compound & space group & system & method & electron effective mass [mₑ] \\
\hline
BaAl₂HfO₆ & P4/mmm & - & DFT-PBE & 0.54 \\
Mg₂SnSiO₆ & R3 & - & DFT-PBEsol & 0.37 \\
BaPt₂Se₃ & P4₁2₁2 & - & DFT-PBE & 0.97 \\
ordered Hf₀.₂₅Zr₀.₇₅O₂ & C222 & +2.25% biaxial strain in the (001) plane, other dimensions held & DFT-PBE & 0.70 \\